First-principles data

tetragonal NiPdGe in No. 129 was studied in SevenNet-l3i5 (machine-learned potential), where its atomic volume equals 13.9 Å³ per atom.